| crystal | method | remark | E_a for hopping on the upper terrace [eV] | migration barrier along the step bottom, by hopping [eV] | E_a for step descent by hopping (initial state at the upper step edge) [eV] | ΔE_ES for the hopping mechanism, E_TS(descent) − E_TS(terrace) [eV] | E_ex for descent of the step (from the upper edge) [eV] | E_ES (exchange), descent saddle relative to terrace saddle [eV] |
|---|---|---|---|---|---|---|---|---|
| one Mo adatom at the A step of Re(0001), the step with a square microfacet | DFT-PBEsol | the same calculation in r2SCAN+rVV10 missed its lab check on barriers | 0.498 | 0.781 | 1.157 | 0.807 | 0.654 | 0.303 |